Computed values

crystal	case	method	remark	binding energy (positive if bound) relative to a free F atom (Fermi level at the VBM of β-Ga2O3) [eV]	binding energy (positive if bound) relative to a free F atom (Fermi level at mid-gap of β-Ga2O3) [eV]
F-decorated V_O near the interface between amorphous Al2O3 and the (-201) face of β-Ga2O3	depth in a-Al2O3 = 0.7 Å, relative to interface 2	HISS	one site in one model; a lower structure may be missing; not checked against measurements	1.84	4.52